1. CuAgSr2As2 in Amm2: PBEsol calculated band gap 0.0 eV
2. Rh8Pt in I4/mmm: LDA calculated band gap 0.0 eV
3. TiBaO3 (001) in C2/m, 6.0 Å slab: HISS+SOC calculated band gap 5.5 eV; vs lab value: TiBaO3 (P4mm): band gap = 3.2 eV (undoped)
4. SrSeO4 in Cmcm: HSEsol calculated band gap 6.0 eV
5. MgPtPdAl in F-43m: optB88-vdW calculated band gap 0.0 eV
6. Al3GaP2Sb2 (010) in Cm, 4.1 Å slab: AM05 calculated band gap 1.7 eV
7. Zn3PtBa (010) in Cmc21, 18.0 Å slab: N12 calculated band gap 0.0 eV
8. NaO3 (010) in Imm2, 13.5 Å slab: HSE06 calculated band gap 0.0 eV
9. Cs2RbAsF6 in Fm-3m, (110) surface, 6.6 Å film: PBEsol calculated band gap 3.9 eV
10. Al5Ni2Rh2Ir in R3m: HSE12s calculated band gap 0.0 eV
11. NbTaCs6Po8 in P-43m: PBEsol calculated band gap 1.1 eV
12. forsterite (Mg2SiO4) in Pnma: PBE0 calculated band gap 7.5 eV; vs lab value: band gap = 8.8 eV (forsterite, 298 K, approximate value)
13. rock-salt PbS (110), 10.4 Å slab: r2SCAN calculated band gap 0.3 eV; vs lab value: bulk PbS (Fm-3m): band gap = 0.42 eV (300 K)
14. Po4S5O3 in P-43m: N12-SX calculated band gap 0.7 eV
15. Cd3Se2Te (010) in Imm2, 13.2 Å slab: r²SCAN+SOC calculated band gap 1.3 eV
16. BaKSb (110) in F-43m, 14.4 Å slab: MGGAC calculated band gap 1.6 eV